LAK on r²SCAN geometries predicts that an In atom (neighbours O at 2.09, 2.13, 2.18, 2.18, 2.19 and 2.19 Å; nearest metal Zn at 2.96 Å; 4.18 Å from the defect) at interstitial H (charge 0; as H on metal; nearest metals Zn at 1.7 Å, Zn at 1.8 Å, Ga at 2.6 Å, Ga at 3.3 Å and Zn at 3.3 Å) in a-InGaZnO₄ at a low density of 5.53 g/cm³ (remark: a learned potential made the glass; the isotropic part lacks core polarization; this form is never the stable one in HSE06) has a ¹¹⁵In isotropic hyperfine coupling constant of -84.5 MHz, a principal hyperfine parameter A_ii of ¹¹⁵In (smallest in magnitude) of -72.6 MHz, a principal value of A(¹¹⁵In) with the second-largest magnitude of -88.6 MHz and an A_max(¹¹⁵In) (hyperfine principal value of largest magnitude) of -92.2 MHz.